Calculated properties

LDA run on tetragonal YC2 finished: average DOS within approximately ±0.4 eV of the Fermi level = 0.249 states/eV per atom